DFT results

| crystal | space group | system | method | remark | specific surface energy [J/m²] |
|---|---|---|---|---|---|
| tetragonal CaBi2O4 | P42/mbc | (110) face | r2SCAN meta-GGA | - | 0.41 |
| cubic NiAlGe | F-43m | (100) face, spin-unpolarized | r2SCAN meta-GGA | - | 1.84 |
| hexagonal AuHf3N2 | P63/mmc | (10-11) face | r2SCAN meta-GGA | - | 1.83 |
| cubic CsAu4Sb12 | Im-3 | (100) face | r2SCAN meta-GGA | - | 0.33 |
| tetragonal Li5Ga2SbSe8 | P-42m | (102) face | r2SCAN+rVV10 | may be polar | 0.59 |
| monoclinic MnFeSi2 | P21 | (011) face | r2SCAN meta-GGA | - | 1.83 |
| monoclinic La4NiS3 | P2/c | (10-1) face, spin-unpolarized | r2SCAN meta-GGA | - | 0.69 |
| tetragonal CuNiMn2S4 | I-42m | (103) face | r2SCAN meta-GGA | - | 0.69 |